Computed values

According to HSE, C on O's site next to Cl on O's site in monoclinic ZrO2 (space group P21/c) (charge -2, spin 1/2, on the O site with 4 Zr at a mean 2.21 Å and the O site with 3 Zr at a mean 2.09 Å, about C1 symmetry, nucleus: Zr with 7 O at 2.06 to 2.29 Å, 5.55 Å from the atom with the most spin) (remark: hardly checked against measurements for such a metal; the orbital term is left out, and may be large; the isotropic part lacks core polarization) has an axial ⁹¹Zr hyperfine coupling b (A∥ = a + 2b) of 0.33 MHz.